Calculated properties

We ran PBEsol on HSE06 geometries on Al on Ga's site next to Be on Ga's site in β-Ga2O3 [C2/m] (charge +1, spin 1, on the Ga site with 4 O at a mean 1.84 Å and the Ga site with 6 O at a mean 2.00 Å, about C1 symmetry, nucleus: O with 1 Be at 1.80 Å and 2 Ga at 2.16 to 2.18 Å, with the most spin) and found that its isotropic ¹⁷O hyperfine coupling a is -14.2 MHz, its axial ¹⁷O hyperfine coupling b (A∥ = a + 2b) is -44.9 MHz, its quadrupole coupling eQVzz/h of ¹⁷O is -7.83 MHz and its net spin on the atom (in its Voronoi cell) is 0.697 electrons. When the vacancy–Sb complex (Vac_Ge–Sb_Ge) in rutile germania [P42/mnm] (charge -2, spin 1/2, about C1 symmetry, nucleus: O with 3 Ge at 1.88 to 1.93 Å, 2.47 Å from the atom with the most spin) is calculated with DD-PBE0 on HSE06 geometries, the isotropic ¹⁷O hyperfine coupling a is -16.7 MHz, the axial ¹⁷O hyperfine coupling b (A∥ = a + 2b) is -13.5 MHz, the quadrupole coupling eQVzz/h of ¹⁷O is 7.02 MHz and the net spin on the atom (in its Voronoi cell) is 0.071 electrons.